First-principles data

| Crystal | Space group | System | Theory | Result | lab value |
|---|---|---|---|---|---|
| orthorhombic PdSi | Pmmn | (001) facet, film thickness 10.0 Å | GGA-PBEsol | D(E) averaged from about 0.2 eV below to about 0.2 eV above E_F 0.216 states/eV per atom | - |
| MoSSe | P3m1 | neutral Mo vacancy (site 1 of 4), 36-atom cell, from the pure elements | MACE-MPA-0+D3(BJ) (machine-learned potential) | defect formation energy 4.33 eV | - |
| rhombohedral InAlO3 | R3c | - | r2SCAN+D4 | calculated maximum gap around the Fermi energy 3.098 eV; calculated occupied-unoccupied gap 3.098 eV | - |
| LaSi2TaO8 | I-4m2 | neutral La vacancy, 48-atom cell, from the pure elements | SevenNet-0 (machine-learned potential) | defect formation energy 12.53 eV | - |
| trigonal GeSiCSn | P3m1 | (11-20) facet, film thickness 5.6 Å | GGA-PBEsol | work function Φ 4.96 eV | - |
| orthorhombic Ba3CaZn2N4 | Amm2 | - | DFT-LDA | mean atomic volume 19.9 Å^3/atom | - |
| Si4Sn3Ge | P-43m | - | GGA-PBE | mean atomic volume 26.4 Å^3/atom | - |
| orthorhombic FeCo2Ni | Cmmm | - | GGA-PBE | unit-cell parameter a 4.995 Å; lattice constant b 7.136 Å; unit-cell parameter c 2.488 Å | - |
| fluorite-type AuIn2 | - | (110) facet, film thickness 11.8 Å | r2SCAN meta-GGA | work function Φ 4.36 eV | - |
| orthorhombic Sr4PdPb | Pmn21 | - | PET-OMAD-S (machine-learned potential) | arithmetic mean of the Voigt and Reuss shear moduli 13.32 GPa; E_VRH 33.81 GPa | - |
| 3R-MoS2 | R3m | isolated sheet, 2-layer | r2SCAN+D3(BJ) | average distance from each atom to its closest neighbor 2.401 Å; vertical distance between the top and bottom atoms 9.284 Å; mean interlayer d-spacing 6.175 Å | - |
| tetragonal PdPb2 | I4/mcm | Ag(Pd) defect, 1 of 8 replaced | GGA-PBE | D(E) averaged from about 0.4 eV below to about 0.4 eV above E_F 0.466 states/eV per atom | - |
| AlN | Fm-3m | (110) surface, 17.2 Å film | PBE0@PBE | electron affinity 2.69 eV | AlN (P63mc): electron affinity 1.9 eV |
| Mg2CdZnO4 | P4mm | (110) surface, 11.0 Å film | GGA-PBE | ionization potential 4.49 eV | - |
| GaAl5N6 | Cm | - | GGA-PBE | unit-cell parameter a 11.49 Å; lattice constant b 3.143 Å; unit-cell parameter c 7.431 Å | - |
| monoclinic Ga6P3Sb2As | Pm | - | GGA-PBEsol | mean atomic volume 23.1 Å^3/atom | - |